## SrMgAg2Zn2 [P-3m1, #164]
OFR2 results
volume: 21.1 Å³ per atom